CuCo3(PO4)4 [Pm] / r²SCAN+U shifted to the HSE06 gap / long-wavelength refractive index 2.19 / high-frequency dielectric constant 4.81 / refractive index at a wavelength of 589 nm 2.55 / optical anisotropy Δn in the long-wavelength limit 0.356 / birefringence at 589 nm 0.691 / direct absorption onset at α = 1 μm⁻¹ 1.67 eV
Sr3Fe2TiO9 [P-3m1] / r²SCAN+U / small-sphere absorption in water over the 400–700 nm range 11 μm²/μm³ / small-sphere absorption in water over the 700–1350 nm range 12 μm²/μm³